Crystal	Space group	Case	Theory	Remark	Result
Fe₄ZnGa₃	#166	-1.6% uniaxial deformation along [1-100]	PET-OMat-S (machine-learned potential)	-	cell volume per atom 12.7 Å³ per atom
Zr2B3	Cmcm	-	PBEsol	-	ΔH_f -0.94 eV atom⁻¹
Cr₄Fe₂AlGa	#59	-3% equibiaxial strain in (010)	r2SCAN	-	lattice constant a 2.771 Å; lattice parameter b 3.970 Å; c 15.86 Å; ρ_calc 7.926 g/cm³; mean NN distance 2.375 Å; shortest Ga–X distance (X in the first shell) 2.421 Å
BaPdAuGa	#160	-	HSE06	-	lowest q = 0 optical phonon frequency ν_opt (minus sign if imaginary) 54.99 cm⁻¹
TaNbAs2	Imm2	+2.4% biaxial strain in the (001) plane	r2SCAN	without LO-TO splitting	maximum zone-center phonon frequency (no LO-TO splitting) 253 cm⁻¹
Nb2WMoSe8	Pmm2	+2.25% uniaxial strain along [100]	r²SCAN+D3(BJ)	-	calculated energy band gap 0.00 eV
IrPtNi3Al5	P4mm	+2.4% biaxial strain in the (001) plane, other dimensions held	r2SCAN	-	mean NN distance 2.566 Å; shortest Al–X distance (X in the first shell) 2.531 Å; d_max from Al to its first coordination shell 3.316 Å
BaSrSn4O6	Amm2	-	optB88-vdW	-	calculated smallest direct gap 0.811 eV
Al₆AsP₅	#8	-2% uniaxial deformation along [001]	r2SCAN	-	d_max from As to its first coordination shell 2.434 Å; mean lateral strain ε_lat 0.510 %
CdCoOS	#129	-	r2SCAN	-	lattice constant a 3.834 Å; c 8.696 Å; ρ_calc 5.701 g/cm³; mean NN distance 2.272 Å
Hf₃NbS₈	#166	-	HSE06+D3(BJ)	-	calculated energy band gap 0.00 eV
Ru₃Ir₂Cu₂	#166	-	r2SCAN	-	density of states within about 0.2 eV of the Fermi energy 0.828 states/eV per atom